DFT results

initially bare Si(100), with buckled dimers (p(2×2)), then modified (added HF: 1.7 per nm²), recoil ejection of F from the surface, kick along the outward normal to the F atom, which has 1 F-Si bond to the surface and is outermost, 1.18 nm² cell at 0 K by r2SCAN molecular dynamics (remark: not checked against measurements) => estimated residual outward kinetic energy of F after escape, for a recoil energy of 6.825 eV 0.16 eV, estimated residual outward kinetic energy of F after escape, for a recoil energy of 8.42 eV 2.05 eV